K<sub>4</sub>CuIn<sub>5</sub>Se<sub>10</sub> in #82 was studied in r2SCAN+rVV10, an upper bound, where its ferroelectric double-well depth equals 0.0 meV atom⁻¹ and its polarisation reversal barrier equals 0.0 meV atom⁻¹.
Within r2SCAN, an upper bound, CdZnO<sub>2</sub> in #26 is found to have a ferroelectric double-well depth of 18.3 meV atom⁻¹ and a polarisation reversal barrier of 18.3 meV atom⁻¹.
Within r2SCAN+rVV10, an upper bound, CIPS (CuInP<sub>2</sub>S<sub>6</sub>) is found to have a ferroelectric double-well depth of 28.5 meV atom⁻¹ and a polarisation reversal barrier of 28.5 meV atom⁻¹.
Within r2SCAN, an upper bound, Li<sub>4</sub>Al<sub>8</sub>Nb<sub>3</sub>VN<sub>16</sub> in #4 is found to have a ferroelectric double-well depth of 46.1 meV atom⁻¹ and a polarisation reversal barrier of 48.9 meV atom⁻¹.
Within r2SCAN+U, an upper bound, Bi<sub>2</sub>MnTiO<sub>6</sub> in #4 is found to have a ferroelectric double-well depth of 16.4 meV atom⁻¹ and a polarisation reversal barrier of 17.0 meV atom⁻¹.
Within r2SCAN+U, an upper bound, WMo<sub>7</sub>O<sub>24</sub> in #1 is found to have a ferroelectric double-well depth of 90.8 meV atom⁻¹ and a polarisation reversal barrier of 90.8 meV atom⁻¹.
Within r2SCAN, an upper bound, ilmenite-type ZnTiO<sub>3</sub> in #148 is found to have a ferroelectric double-well depth of 0.0 meV atom⁻¹ and a polarisation reversal barrier of 0.0 meV atom⁻¹.
tetragonal perovskite TiSnO<sub>3</sub> in #99 was studied in r2SCAN, an upper bound, where its ferroelectric double-well depth equals 117.7 meV atom⁻¹ and its polarisation reversal barrier equals 117.7 meV atom⁻¹.